crystal; case; method; remark; ΔE for removal of neutral HfCl to infinity (all atoms frozen) [eV]
m-HfO2(-111) bearing 2.3 nm⁻² terminal and 2.3 nm⁻² bridging OH, then with Cl substituted for OH at 3.1 nm⁻²; recoil ejection of HfCl from the surface, kick along the outward normal to the group HfCl as a whole with ligands that it shared with its neighbours, which has 6 Hf-O, 1 Hf-Cl and 1 Cl-Hf bonds to the surface and whose Hf lies 2.51 Å below the highest atom, 1.31 nm² cell at 0 K; HSE06 on r²SCAN geometries; not checked against measurements; 21.71